{"compound": "aqueous-phase [VOCl₂(H₂O)₃]", "system": "distorted octahedral, doublet", "method": "ωB97M-V/SMD//B3LYP-D4 with no outer waters", "HOMO energy [eV]": -9.674, "energy of the lowest unoccupied molecular orbital (which may be diffuse) [eV]": 0.223, "continuum solvation energy [kJ/mol]": -129.5, "total dipole moment [D]": 9.66}
{"compound": "Ti₂AlC", "space_group": "P6₃/mmc", "system": "glide on (011̄0) with slip vector 1/3[21̄1̄0], between atomic planes 0.88 Å apart", "method": "LDA on r2SCAN geometries", "remark": "not checked against measurements", "unstable stacking fault energy γ_usf with relaxation only normal to the slip plane [mJ/m²]": 2832}
{"compound": "gaseous NiF(OH)⁻", "system": "anion of: fluoro(hydroxo)nickel", "method": "ωB97M-V//ωB97X-D3(BJ)", "ground-state multiplicity": 2}
{"compound": "isolated Xe⁰–Ba⁰ atom pair", "system": "lowest electronic state found, head-on collision, by centre-of-mass energy", "method": "scalar-relativistic LDA", "remark": "not checked against measurements", "minimum approach distance at an energy of 1 eV [Å]": 2.755, "minimum approach distance at an energy of 3 eV [Å]": 2.450, "minimum approach distance at an energy of 10 eV [Å]": 2.095, "minimum approach distance at an energy of 30 eV [Å]": 1.758, "minimum approach distance at an energy of 100 eV [Å]": 1.372, "minimum approach distance at an energy of 300 eV [Å]": 1.041}
{"compound": "Ge", "system": "divacancy (V2) (Vac_Ge–Vac_Ge), at the measured lattice, charge -1, spin 1/2, about Cs symmetry, nucleus: Ge with 3 Ge at 2.48 to 2.50 Å, with the most spin, mean of 2 alike", "method": "HSE06", "remark": "this charge is never the stable one; may be spin-contaminated", "Voronoi spin population of the atom [electrons]": 0.221, "PAW-sphere s spin population of the atom [electrons]": 0.048, "site-projected net spin of p character (PAW sphere) [electrons]": 0.086, "N_d↑ − N_d↓ in the atom's PAW sphere [electrons]": 0.001}
{"compound": "α-BeO", "system": "phosphorus interstitial", "method": "r2SCAN", "remark": "the spin is unsure; a lower state may be missing", "number of singly occupied orbitals in the +5 charge state": 0.0, "number of singly occupied orbitals in the +1 charge state": 0.0, "number of singly occupied orbitals in the 0 charge state": 1, "number of singly occupied orbitals in the -1 charge state": 0.0}
{"compound": "aqueous conversion of [Ru(NH3)(OH)4(H2O)] (octahedral, triplet) to [Ru(NH3)(OH)4] (trigonal bipyramidal, singlet)", "system": "balanced by liquid water", "method": "ωB97M-V/SMD//B3LYP-D4 with 12 explicit outer waters and a learned potential's vibrations", "remark": "not checked against measurements; unsure by about 10 kJ/mol", "ΔG° at 25 °C [kJ/mol]": 37.0}
{"compound": "titanium replacing aluminum at a Σ5 (310)[001] symmetrical tilt boundary in CsCl-structured RuAl", "system": "1.18 solute atoms per nm²", "method": "r2SCAN", "remark": "the solute's site lies off the boundary plane", "d_min(Ti-Ru) [Å]": 2.56, "d_min(Ti-Al) [Å]": 2.83, "Bader charge q_B of the Ti impurity [e]": 1.49, "expansion normal to the boundary relative to the clean boundary [Å]": 0.02}
{"compound": "amorphous SiC:H dielectric whose H atomic fraction is 42% (represented by Si₄₀C₄₄H₆₀)", "system": "reaction Si-CH3 + NH3 → Si-NH2 + CH4 of one molecule with one Si-CH3 bond, at one 1.86 Å bond picked for a low product, with the attacked Si bonded to 4 C, and the leaving C to 3 H and 1 Si at angles of 107°, 113° and 114° to the bond", "method": "r2SCAN+rVV10", "remark": "this method missed its lab check on reaction energies; the glass is a bond-switching model", "ΔG of reaction with the byproduct outgassed at 25 °C, 1 bar per gas [eV]": -0.82, "ΔG of reaction with the byproduct outgassed at 400 °C, 1 bar per gas [eV]": -0.79, "ΔG of reaction with the byproduct outgassed at 900 °C, 1 bar per gas [eV]": -0.75}
{"compound": "clean TiN(100)", "system": "reaction Ru(EtCp)2 → C14H17Ru* + H* (by C-H scission, on the surface's metal atoms; Ru(EtCp)2 = bis(ethylcyclopentadienyl)ruthenium) at a full inhibitor layer of acetic acid (bound by AcOH → C2H3O2* + ½ H2; 5.6 per nm²), 1.78 nm² cell, gas at 10 Pa", "method": "transition-state theory on r2SCAN+rVV10", "remark": "not checked against measurements; from a constrained structure, not a true saddle; the final products' energy is unknown; with estimated vibrations", "log10 of the net rate per site in s⁻¹ at 150 °C, ignoring competing reactions": -31.7, "log10 of the net rate per site in s⁻¹ at 250 °C, ignoring competing reactions": -25.8, "log10 of the net rate per site in s⁻¹ at 350 °C, ignoring competing reactions": -21.8}
{"compound": "an extra Cu atom in amorphous Al2SiO5", "system": "mean over cells' lowest sites", "method": "r2SCAN", "remark": "not checked against measurements; a learned potential made the glass", "charge-state transition level (+2/+1) referenced to the VBM [eV]": 0.66, "charge-state transition level (+1/-1) referenced to the VBM [eV]": 3.37}
{"compound": "bare Co(0001) surface", "system": "Si atom (in H5NSi3; bonded to H and N, and to 3 Co of the surface) of reacted trisilylamine (split into H8NSi3 (on Co) and H (on Co)), coverage 1.19 per nm²", "method": "RPBE ΔSCF on r2SCAN+rVV10 geometries", "remark": "its lab check passed, but had no case like this; other products may be lower", "Si 2p3/2 core-level binding energy (CLBE, Fermi-level reference, aligned to one measured peak) [eV]": 100.41}
{"compound": "hydroxylated (0001) surface of α-quartz SiO₂ with 9.7 geminal silanol groups nm⁻²", "system": "etch step (*O)2SiF2 + HF(g) + H2O(g) → (*O)SiF3 + *OH + H2O(g) (HF breaking the Si-O back bond, with H2O as the proton's relay), 1.44 nm² cell", "method": "rev-vdW-DF2//r2SCAN+rVV10", "remark": "r2SCAN+rVV10 missed its lab check on barriers; a higher saddle may lie on the way; a lower path may exist; the saddle covers only a later part of the step", "intrinsic barrier from the adsorbed state [eV]": 1.29, "saddle-point energy relative to the separated reactants [eV]": -0.01}
{"compound": "Ir(CH₂CHCH₂)(CO)(ads) → Ir(CH₂CHCH₂)(ads) + CO(ads) on IrSi(011) with Si termination, axes b < a < c", "method": "rev-vdW-DF2", "remark": "the barrier may be too low, as DFT didn't follow the whole path", "d_TS(Ir-C), breaking bond [Å]": 2.78, "transition-state imaginary-mode wavenumber with immobile slab atoms, sign dropped [1/cm]": 49, "net QTAIM charge on the adsorbate in the transition state [e]": -0.60, "ZPE(TS) − ZPE(reactant state) [eV]": -0.02}
{"compound": "adsorbed SiHCl₃ on amorphous InGaZnO₄ at an OH coverage of 6.9 groups per nm²", "system": "coverage 0.86 per nm², intact", "method": "r2SCAN+rVV10", "remark": "one small patch, and a learned potential made the glass; the surface is metastable, as it has a lower form; at best metastable, as a reacted form is lower in r2SCAN+rVV10; a bond of the surface opens", "closest bonding distance of adsorbate H to surface Zn [Å]": 1.72, "closest bonding distance of adsorbate Si to surface O [Å]": 1.61, "closest H···Cl hydrogen-bonding contact, surface O-H as donor [Å]": 2.37, "largest Si-H bond length change upon adsorption [Å]": 0.167, "largest Si-Cl bond length change upon adsorption [Å]": 0.118}
{"compound": "the product complex of the gas-phase abstraction TaBr5 + SiH3 → TaBr4 + SiH3Br", "system": "doublet", "method": "PBE0-D3(BJ)//ωB97X-D3(BJ)", "remark": "not checked against measurements; strong spin-orbit coupling is left out", "enthalpy relative to the separated reactants at 298 K [kJ/mol]": -126.3}
{"compound": "tetragonal (P42/nmc) Hf0.5Zr0.5O2 with uncompensated vacancies on 6.25% of the O sites", "system": "stress-free, one quasi-random Hf16Zr16O60 cell", "method": "r2SCAN", "remark": "not checked against measurements", "average ion-clamped dielectric constant ε_∞": 5.82}
{"compound": "polar orthorhombic ZrO₂ whose cation sites are 12.5% Gd and 6.25% Ti, with 3.12% of the O sites vacant to compensate", "system": "stress-free, one quasi-random Zr26Gd4Ti2O62 cell", "method": "LDA", "remark": "not checked against measurements; the polar phase is strongly distorted", "a-axis length [Å]": 5.178, "cell length b [Å]": 5.069, "cell length c [Å]": 5.068}
{"compound": "CH₃I adsorbed on the Mo(110) surface", "method": "rev-vdW-DF2", "shortest interfacial I–Mo bond, adsorbate I to surface Mo [Å]": 2.80, "longest C-H bond length in the adsorbate [Å]": 1.10, "C–I bond length in the adsorbate [Å]": 2.25}
{"compound": "hexagonal La2O3", "space_group": "P-3m1", "system": "Ti on La's site, with the pure elements as reservoirs", "method": "HSE06", "remark": "a hybrid suits this metal reservoir poorly; not checked against measurements", "defect formation energy at mid-gap [eV]": 0.52, "lowest-formation-energy charge state at midgap [e]": 1, "E_f(q = +1, E_F = E_VBM) [eV]": -2.12, "E_f(q = 0, E_F = E_VBM) [eV]": 1.96, "E_f(q = -1, E_F = E_VBM) [eV]": 6.72, "E_f(q = -2, E_F = E_VBM) [eV]": 11.57}
{"compound": "amorphous SiOCN with 11% H and one added Ru atom", "system": "charge +2, Fermi level at mid-gap, mean over cells' lowest sites", "method": "r2SCAN", "remark": "not checked against measurements; the glass is a bond-switching model", "solution energy relative to bulk Ru [eV]": 6.25, "solution energy referenced to the isolated Ru atom [eV]": -0.02}
{"compound": "aqueous Si–N bond cleavage in Si(NH₂)₂F-NH₂ (Si3N4 cluster model) by H2O with the assistance of H₃PO₄", "system": "3 further explicit waters, etchant at 1 mol/L, associative path", "method": "ωB97M-V/SMD//B3LYP-D4", "remark": "this method missed its lab check", "electronic energy of TS3 (2 H transfers) relative to the separated reactants [kJ/mol]": -115.4, "ΔE_el for separated reactants → Int4 (adduct) [kJ/mol]": -132.3, "electronic energy of the fourth transition state relative to the separated reactants (Si-O forms and H transfer) [kJ/mol]": -116.8, "ΔE_elec(separated reactants → adduct IM5) [kJ/mol]": -207.1, "electronic energy of TS5 (Si–N bond cleavage) relative to the separated reactants [kJ/mol]": -148.5, "electronic energy of the product complex relative to the isolated reactants [kJ/mol]": -190.5}
{"compound": "phosphosilicate glass with one P to eight Si (modelled as Si32P4O74)", "system": "reaction P-O + HCl → P-Cl + H-O of one molecule with one P-O bond, at one 1.58 Å bond picked for a low product, with the attacked P bonded to 4 O, and the leaving O to 1 P and 1 Si at an angle of 143° to the bond, before the molecule comes", "method": "r2SCAN+rVV10", "remark": "the glass is a bond-switching model", "q_Bader(attacked P) [e]": 3.77, "Bader charge of the leaving oxygen [e]": -1.61}
{"compound": "one Pd atom on free-standing monolayer GaS with one S vacancy in the upper face", "method": "RPBE on r2SCAN+rVV10 geometries", "remark": "not checked against measurements; from below, a trap on the path costs more to leave", "through-layer migration barrier for an atom landing on the upper face, relative to its landing site [eV]": 2.96, "ΔE‡ for upward passage through the sheet, relative to the landing site on the lower face [eV]": 0.65}
{"compound": "alpha-Al₂O₃", "space_group": "R3̄c", "system": "iron on the aluminum site, neutral, 5 unpaired electrons", "method": "HSE06", "Fe–O distance to the 3 nearest O neighbors [Å]": 1.91, "Fe–O stretching force constant for the 3 nearest O neighbors [eV/Å²]": 9.1, "4th to 6th shortest Fe–O interatomic distance [Å]": 2.07, "Fe–O stretching force constant for the 4th to 6th nearest O atoms [eV/Å²]": 2.7}
{"compound": "formation of [MoO₂F₃(OH)]²⁻(aq) and H⁺(aq) from [MoO₂F₃(H₂O)]⁻(aq)", "method": "ωB97M-V/SMD//B3LYP-D4 with 12 explicit outer waters plus a DLPNO-CCSD(T) correction found without them", "remark": "the same calculation in ωB97M-V/SMD missed its lab check; the method's mean absolute error on like measurements is 1.9 log units", "acid dissociation exponent at 25 °C": 8.0}
{"compound": "Si", "system": "nitrogen–tin complex (Nᵢ–Sn_Si), charge +1, Cs symmetry, local vibrational mode: the 2nd highest of 3", "method": "HSE06 at r2SCAN's lattice", "remark": "the structure may be metastable in r2SCAN", "ω_harm (64-site cell, 1 k-point) [1/cm]": 823}
{"compound": "amorphous In-Ga-Zn oxide (In:Ga:Zn = 2:1:3)", "system": "O atom (bonded to 3 In and 1 Zn; 3.58 Å from the defect) at interstitial H (charge +1; as a hydroxyl; nearest metals Zn at 2.3 Å, Zn at 2.3 Å, Zn at 2.7 Å, Zn at 2.7 Å and Ga at 2.8 Å)", "method": "LAK on r2SCAN geometries", "remark": "such values missed their lab check; a learned potential made the glass", "C_Q (e²qQ/h) of ¹⁷O [MHz]": 1.31}
{"compound": "CCHCHCHC on the Si-terminated (101̄2) surface of TaSi₂", "method": "rev-vdW-DF2", "remark": "this method missed its lab check", "formation energy with CH₄(g) and H₂(g) as reference states [eV]": 5.36}
{"compound": "amorphous In-Ga-Zn oxide (In:Ga:Zn = 1:3:2)", "system": "O atom (bonded to 1 Ga and 2 Zn; 1.62 Å from the defect) at interstitial H (charge +1; as a hydroxyl; nearest metals Ga at 2.5 Å, Zn at 2.6 Å, Zn at 2.6 Å, Zn at 2.7 Å and Zn at 2.7 Å)", "method": "LAK on r2SCAN geometries", "remark": "such values missed their lab check; a learned potential made the glass", "C_Q (e²qQ/h) of ¹⁷O [MHz]": 2.94}
{"compound": "180° domain wall on the (101̄0) plane in wurtzite AlN", "system": "the zigzag inversion boundary IDB*, at +2% biaxial strain across the polar axis", "method": "LDA on r2SCAN+rVV10 geometries", "remark": "not checked against measurements", "E_DW [mJ/m²]": 238.3, "domain-wall sideways-motion barrier per unit area (entire wall advancing one step) [mJ/m²]": 409.7}
{"compound": "Ta(HN(CH3)2)(NH) adsorbed on N-terminated ε-TaN(10-11)", "method": "RPBE//rev-vdW-DF2", "remark": "the same calculation in rev-vdW-DF2 missed its lab check", "formation energy relative to Ta(s), CH₄(g), NH₃(g) and H₂(g) [eV]": 1.20}